Computed values

Calculations on rutile-type zinc(II) fluoride with BLYP yield a NAC-corrected ω_max at Γ of 471 cm^-1.